First-principles data

At the rev-vdW-DF2 level, the dissociation of adsorbed H2O into adsorbed OH and H on Rh(211) with 1.7 preadsorbed Cp ligands per nm² (in-plane cell area 1.78 nm²) (remark: the search may have missed a lower arrangement of the layer) shows a length of the breaking O-H bond in the transition state of 1.54 angstrom, a rigid-slab imaginary frequency at the first-order saddle point, given as a positive number of 756 cm-1, a net Bader charge of the adsorbate at the transition state of -0.29 e and a zero-point energy correction to the forward activation energy of -0.18 eV.
At the rev-vdW-DF2 level, OH* → H* + O* on RhAl(110) (Al/Rh-terminated) with 8.9 O/nm² preadsorbed (in-plane cell area 1.01 nm²) (remark: the barrier may be too high, as the path starts above the reactants' lowest state; the surface itself rearranges; the layer rearranges into a higher form than its reference, and a lower one may exist; may include a further rebuilding of the surface) shows a length of the breaking O-H bond in the transition state of 1.30 angstrom, a rigid-slab imaginary frequency at the first-order saddle point, given as a positive number of 1070 cm-1, a net Bader charge of the adsorbate at the transition state of -1.19 e and a zero-point energy correction to the forward activation energy of -0.15 eV.
According to rev-vdW-DF2, CH3CH(CH3)OH* → CH3CH(CH3)O* + H* on Ru(0001) at an hfac precoverage of 1.3 nm⁻² (1.59 nm² cell, hfac: hexafluoroacetylacetonate) (remark: the barrier may be too high, as the path starts above the reactants' lowest state) has a length of the breaking O-H bond in the transition state of 1.43 angstrom, a rigid-slab imaginary frequency at the first-order saddle point, given as a positive number of 1169 cm-1, a net Bader charge of the adsorbate at the transition state of -0.22 e and a zero-point energy correction to the forward activation energy of -0.28 eV.